Crystal & Space group & Theory & Remark & Mg$_{2}$GeO$_{4}$–Zn$_{2}$GeO$_{4}$ mixing energy (Fd-3m endmembers as reference) [meV per atom] \\
\hline
MgZn$_{3}$Ge$_{2}$O$_{8}$ & #166 & GAM & doubtful: it includes the strain energy of another functional's geometry & -1.654 \\